DFT results

Compound & Symmetry & Functional & Result \\
\hline
Mo$_{3}$Cu$_{2}$Se$_{4}$ & P-1 & r²SCAN & mean Bader charge (Cu) 0.22 e; mean Bader charge (Mo) 0.79 e; mean Bader charge (Se) -0.70 e \\
AgK$_{3}$F$_{4}$ & I4/mmm & r²SCAN & mean Bader charge (K) 0.87 e; mean Bader charge (Ag) 0.72 e; mean Bader charge (F) -0.83 e \\
Cs2AgNbSe4 & Fddd & r2SCAN+rVV10 shifted to the HSE06 gap & refractive index at 589 nm (along a) 2.52; refractive index at 589 nm (along b) 2.42; refractive index at 589 nm (along c) 2.39 \\
NiP4O11 & P21/c & HSE & sizes of the largest moments within atomic spheres (Ni) 1.77 μB \\
RhMg$_{2}$Ge & P6$_{3}$/mmc & r²SCAN & absorption of a small sphere in water (400 to 700 nm) 22 μm²/μm³; absorption of a small sphere in water (700 to 1350 nm) 4.4 μm²/μm³ \\
Rh$_{3}$Li$_{2}$B$_{2}$ & Pbam & r²SCAN & bulk modulus 172 GPa \\
ZrMn$_{2}$Sr$_{3}$O$_{9}$ & P-3m1 & r2SCAN+U & volume 11.9 Å³/atom \\
Mn$_{5}$WP$_{6}$O$_{24}$ & P1 & r2SCAN+U & magnetic moment 0.08 μB/atom \\